Calculated properties

[GGA-PBEsol] RbLi2F3 (I4/mmm): frequency of the lowest Γ-point optical mode (negative values denote imaginary frequencies) = 96.90 1/cm, one-third of the trace of the high-frequency dielectric tensor = 2.193, long-wavelength index of refraction (isotropic average) = 1.481, signed birefringence (n_ε − n_ω) = 0.001
[SOGGA11] tetragonal TiTaGe (I4/mmm): DOS near E_F (about ±0.4 eV) = 0.676 states/eV per atom
[GGA-PBEsol] FePd3 (I4/mmm), (100) surface, 3.8 Å film: surface formation energy = 1.9 J/m²
[r2SCAN+SOC] cubic Nb3Pd (Pm-3n), neutral missing Pd atom, 32-site supercell, μ_Nb at the Nb-rich limit (remark: doubtful: it includes the strain energy of another functional's geometry): formation enthalpy = 3.1 eV